Computed values

compound & symmetry & case & theory & remark & result \\
\hline
BN & F-43m & Sc on B's site, with the pure elements as reservoirs & HSE06 & a hybrid suits this metal reservoir poorly; not checked against measurements & formation energy with Fermi level in mid gap 5.80 eV; most stable charge with Fermi level in mid gap 0.00 e; formation energy with Fermi level at valence band top (charge 0) 5.80 eV \\
HZO & #65 & rhenium dopant on a zirconium site, each chemical potential set to the energy per atom of the pure element & HSE06 & a hybrid suits this metal reservoir poorly; not checked against measurements & formation energy with Fermi level in mid gap 6.84 eV; most stable charge with Fermi level in mid gap 0.00 e; formation energy with Fermi level at valence band top (charge +3) 0.48 eV; formation energy with Fermi level at valence band top (charge +2) 2.17 eV; formation energy with Fermi level at valence band top (charge +1) 4.34 eV; formation energy with Fermi level at valence band top (charge 0) 6.84 eV \\
o-hafnium oxide & #29 & pair made of an yttrium dopant on a hafnium site and an interstitial hydrogen atom, charge -2, C1 symmetry, local vibrational mode: the highest of 3 & RPBE at r²SCAN's lattice & - & harmonic wavenumber (96-site cell, one k-point) 1496 cm-1 \\
amorphous In-Ga-Zn oxide (In:Ga:Zn = 1:3:2) & - & O atom (neighbours Ga at 1.93 Å (which has 4 O), Ga at 1.93 Å (4 O), Zn at 1.99 Å (4 O), Zn at 2.16 Å (4 O); 1.76 Å from the defect) at an O vacancy (charge +2; the missing O was bonded to 1 In, 1 Ga and 2 Zn; nearest metals Ga at 2.0 Å, Zn at 2.1 Å, Zn at 2.5 Å, In at 2.7 Å and Ga at 3.5 Å) & HSE06 on r²SCAN geometries & such values missed their lab check; a learned potential made the glass; includes a lasting rearrangement of the glass & quadrupole coupling C_Q of ¹⁷O -3.73 MHz; field-gradient asymmetry η 0.83 \\
amorphous SiO$_2$ capacitor with W(110) electrodes and 1.8 excess O atoms per nm² & - & O atom (bonded to 1 Si at 1.66 Å and 3 W at 2.12 to 2.34 Å; 2.8 Å from the defect's centre; 1.5 Å outside the electrode's outer plane) at interstitial O (1.2 Å outside the electrode's outer plane) in a stack & PBEsol ΔSCF on r²SCAN geometries & atoms' shifts narrowly missed their lab check; one small model of the interface; the stack has a lower, rebuilt form; the shift's zero is unsure by a few tenths of an eV & core-level O 1s binding-energy shift (relative to the mean line 3 to 5.5 Å from the metal in the amorphous SiO2 without the defect) -0.53 eV; initial-state part of the O 1s shift (relative to the mean line 3 to 5.5 Å from the metal in the amorphous SiO2 without the defect) 1.02 eV; final-state (screening) part of the O 1s shift (relative to the mean line 3 to 5.5 Å from the metal in the amorphous SiO2 without the defect) -1.55 eV \\
corundum (alumina) & - & pair made of a carbon dopant on an aluminum site and a zinc dopant on an aluminum site, charge +1, C1 symmetry, local vibrational mode: the 3rd highest of 3, mostly of atoms other than the defect's C & r2SCAN & - & share of the mode's kinetic energy (on an O 1.30 Å from the defect's C, the higher in share of 2 such) 0.34; share of the mode's kinetic energy (on an O 1.30 Å from the defect's C, the lower in share of 2 such) 0.33; share of the mode's kinetic energy (on an O 1.28 Å from the defect's C) 0.32 \\
the gas-phase ligand exchange SiH2ClCH3 + Al(CH3)3 → SiH2(CH3)2 + Al(CH3)2Cl & - & - & transition-state theory with Eckart tunneling on r²SCAN-D4//ωB97X-D3(BJ) & not checked against measurements & log10 of the rate constant in cm³ molecule⁻¹ s⁻¹ (100 °C, high-pressure limit) -25.4; log10 of the rate constant in cm³ molecule⁻¹ s⁻¹ (200 °C, high-pressure limit) -23.2; log10 of the rate constant in cm³ molecule⁻¹ s⁻¹ (300 °C, high-pressure limit) -21.8; log10 of the rate constant in cm³ molecule⁻¹ s⁻¹ (400 °C, high-pressure limit) -20.7 \\
cleavage of the Ti-O bond in TiF$_3$-OSi(OH)$_3$ (a model cluster for Ti silicate) by aqueous H$_3$PO$_4$ & - & explicit solvation by 3 further H2O, 1 mol dm⁻³ etchant, mechanism in which the metal first coordinates the new ligand & ωB97M-V/SMD//B3LYP-D4 & this method missed its lab check; includes the metal's uptake of water; the metal may hold too few waters; forms with a further bridge, which can be much lower, were left out & Gibbs energy of the product complex relative to the separated reactants (25 °C) -43.7 kJ/mol \\
amorphous indium gallium zinc oxide with an atomic ratio of In:Ga:Zn = 2:1:3 & - & O atom (bonded to 2 In, 1 Ga and 1 Zn; 3.27 Å from the defect) at interstitial H (charge -1; as a hydroxyl; nearest metals In at 2.5 Å, In at 2.5 Å, Zn at 2.9 Å, In at 2.9 Å and Zn at 3.0 Å) & LAK on r²SCAN geometries & such values missed their lab check; a learned potential made the glass; metals trap two of the electrons, and in HSE06 such forms are almost never as stable as charge +1; includes a lasting rearrangement of the glass & quadrupole coupling C_Q of ¹⁷O -1.79 MHz \\
W(110) with one threefold-site O atom per two top-layer W atoms (2×1 periodicity) & - & C atom (in C2H5Zn; bonded to 3 H and C) of the adsorbed product of the step ZnEt2 → ZnEt* + Et*, coverage = 0.88/nm2 & PBEsol ΔSCF on r²SCAN+rVV10 geometries & not checked against measurements; the product may have lower forms & core-level C 1s binding-energy shift (relative to C bonded to 3 H and C in gaseous ZnEt2, after adding the adsorbate-free surface's work function) -0.96 eV \\
amorphous indium gallium zinc oxide with an atomic ratio of In:Ga:Zn = 3:1:1 & - & H on metal at an O vacancy holding two H (charge +2) & r2SCAN & such values missed their lab check, which had only other elements; a learned potential made the glass; some sites include a lasting rearrangement of the glass & size of the quadrupole coupling C_Q of ²H (mean over 8 sites) 0.053 MHz; size of the quadrupole coupling C_Q of ²H (lowest of 8 sites) 0.030 MHz; size of the quadrupole coupling C_Q of ²H (highest of 8 sites) 0.072 MHz; scatter (1σ) of the size of the quadrupole coupling C_Q of ²H (over 8 sites) 0.016 MHz \\
amorphous indium gallium zinc oxide with an atomic ratio of In:Ga:Zn = 1:2:1 & - & Ga atom (bonded to 4 O; 3.65 Å from the defect) at an O vacancy holding one H (charge -1; as H on metal; the missing O was bonded to 2 In and 1 Ga; nearest metals Zn at 1.6 Å, Ga at 1.7 Å, In at 2.3 Å, In at 2.5 Å and In at 3.7 Å) & LAK on r²SCAN geometries & such values missed their lab check; a learned potential made the glass; metals trap two of the electrons, and in HSE06 such forms are almost never as stable as charge +1 & quadrupole coupling C_Q of ⁷¹Ga 9.7 MHz \\